Simulation summary

Ba2 Co1 Cr2 F14 Mg1 (C2/c, #15) was studied in Boltzmann equation in r2SCAN+U, where its relative contribution of phonon coherences to the lattice thermal conductivity at 300 K (BTE, r2SCAN+U) equals 54.28 % and its r2SCAN+U average phonon linewidth-to-frequency ratio at 300 K equals 7.1 %.